Simulation summary

transition-state theory on optB88-vdW//r2SCAN+rVV10 gives the reaction [C5H9O2]* + Ru(EtCp)2 → EtCp* + [C5H9O2]Ru(EtCp) (Ru(EtCp)2 = bis(ethylcyclopentadienyl)ruthenium) at a full inhibitor layer of pivalic acid (bound by tBuCOOH + OH* → C5H9O2* + H2O; 2.8 per nm²) on amorphous SiO2 surface bearing 4.1 OH groups per nm² (1.45 nm² supercell, gas pressure 10 Pa) (remark: not checked against measurements; from a constrained structure, not a true saddle; one patch of a glass that a learned potential made; the final products' energy is unknown; the slab has a lower form; with estimated vibrations) a log10 of the net rate per site in s⁻¹ at 150 °C, for this reaction in the absence of competing ones of -46.7, a log10 of the net rate per site in s⁻¹ at 250 °C, for this reaction in the absence of competing ones of -38.4 and a log10 of the net rate per site in s⁻¹ at 350 °C, for this reaction in the absence of competing ones of -32.8.